Q: What does BLYP give for the (110) surface of RhPdZnAl (P4mm) (8.5 Å film) (remark: doubtful: it includes the strain energy of another functional's geometry)?
A: The surface energy σ is 1.03 J/m².

Q: What does r2SCAN+SOC give for Ga2In2S5Se (C2, No. 5)?
A: The theoretical bandgap is 0.56 eV.

Task: estimate the SevenNet-l3i5 (machine-learned potential) result for Ba2YS3 (C2/m) (remark: without LO-TO splitting).
Answer: highest Γ-point phonon frequency 234 cm-1

Task: estimate the MS0 result for the (001) RuSeTe surface (P213, No. 198) (12.3 Å film).
Answer: E_vac − E_VBM 5.09 eV